formula  system  method  remark  result
unsupported 6-cation-layer ZrO2 (001) slab cleaved from the monoclinic P21/c phase  (2×1) surface supercell, unpassivated, 2 Al_Zr + 1 V_O per 54 Å², dopants in the top cation layer  LDA on r²SCAN+rVV10 geometries  not checked against measurements  reaction energy for Al doping from corundum with monoclinic ZrO2 as the by-product 0.377 eV per Al; doping-induced change in the vacuum level difference (dopant-side surface minus opposite surface) 0.03 eV
Pca2_1 HfO2 (111) slab in vacuum (6 cation layers)  polar direction c, 1×2 lateral cell, positive face capped with 2 OH⁻ and negative face with 2 H⁺, 2 Al atoms on the Hf sublattice and 1 vacant O site per 90 Å² cell, dopants confined to the outermost cation layer of the negative-polarity face  r²SCAN on r²SCAN+rVV10 geometries  not checked against measurements; includes a lasting rearrangement of the host  reaction energy for Al doping from corundum with monoclinic HfO2 as the by-product 0.488 eV per Al